Simulation summary

| crystal | symmetry | method | result |
|---|---|---|---|
| trigonal MgPtSn2 | P-3m1 | DFT-r2SCAN | density ρ 7.73 g cm⁻³; energy relative to competing phases 123 meV/atom; cohesive energy per atom 3.90 eV atom⁻¹; total density of states (TDOS) at EF 0.39 per eV per atom |
| MgMoCo | Ama2 | DFT-r2SCAN | density ρ 6.12 g cm⁻³; energy relative to competing phases 80 meV/atom; cohesive energy per atom 3.94 eV atom⁻¹; total density of states (TDOS) at EF 0.63 per eV per atom |
| Na2LiRhH4 | Cmcm | DFT-r2SCAN | density ρ 2.76 g cm⁻³; energy relative to competing phases 25 meV/atom; cohesive energy per atom 2.68 eV atom⁻¹ |
| hexagonal Mn2Ni3Si3 | P63/mmc | DFT-r2SCAN | density ρ 6.58 g cm⁻³; energy relative to competing phases 90 meV/atom; cohesive energy per atom 4.73 eV atom⁻¹; total density of states (TDOS) at EF 0.49 per eV per atom |
| BaHgGe2O6 | C2/c | DFT-r2SCAN | density ρ 6.01 g cm⁻³; energy relative to competing phases 49 meV/atom; cohesive energy per atom 4.57 eV atom⁻¹ |
| CaHfO | Cm | DFT-r2SCAN | density ρ 7.77 g cm⁻³; energy relative to competing phases 49 meV/atom; cohesive energy per atom 5.86 eV atom⁻¹; total density of states (TDOS) at EF 0.27 per eV per atom |
| monoclinic Pb3Se4 | C2 | r2SCAN+rVV10 | density ρ 7.66 g cm⁻³; energy relative to competing phases 46 meV/atom; cohesive energy per atom 3.40 eV atom⁻¹ |
| monoclinic BiNbO3 | P21 | r2SCAN+rVV10 | density ρ 7.26 g cm⁻³; energy relative to competing phases 106 meV/atom; cohesive energy per atom 5.78 eV atom⁻¹ |